First-principles data

| crystal | theory | remark | barrier height for electrons going from the substrate to the film [eV] |
|---|---|---|---|
| Fd-3m Lu2Sn2O7(110) on Fm-3m PbS(110) | r2SCAN+rVV10 with HSE06 band edges | this method missed its lab check | 1.53 |
| Pnma NdBO3(101) on Fm-3m PbSe(100) | r2SCAN+rVV10 with HSE06 band edges | 4f levels left out; this method missed its lab check | 3.19 |
| NaCl(100) [Fm3̄m] on a PbSe(100) [Fm3̄m] substrate | r2SCAN+rVV10 with HSE06 band edges | this method missed its lab check | 3.15 |
| SrCaSi(001) [Pnma] on a Bi₂Se₃O₁₀(100) [C2/c] substrate | r2SCAN+rVV10 with HSE06 band edges | this method missed its lab check | 0.60 |
| I-4 Cu2ZnGeTe4(001) on P4/nmm BiOF(001) | r2SCAN+rVV10 with HSE06 band edges | this method missed its lab check | -0.75 |
| P21/c As2Se3(010) on I4mm Pb2ZrTiO6(110) [perovskite (100)] | r2SCAN+rVV10 with HSE06 band edges | this method missed its lab check | -1.22 |
| P4/nmm BiOF(001) on R-3 BaSnF6(10-10) | r2SCAN+rVV10 with HSE06 band edges | this method missed its lab check | -0.32 |
| Bi₁₂SiO₂₀(110) [I23] on an AlGaAs₂(112) [P4̄m2] [zincblende (110)] substrate | r2SCAN+rVV10 with HSE06 band edges | this method missed its lab check | -0.58 |